Calculated properties

compound; symmetry; case; functional; binding energy relative to the valence band maximum [eV]; XPS binding energy shift [eV]; final-state contribution to the core-level shift [eV]
Ca3CuRhO6; C2/c; Rh 3d photoelectron line, reference: rhodium, in space group 225; DFT (r2SCAN); 307.91; 0.71; 0.02
Cu4FeGe2S7; C2; Fe 2p core level, reference: LaFePO, in space group 129; DFT (r2SCAN); 707.22; 0.42; 0.05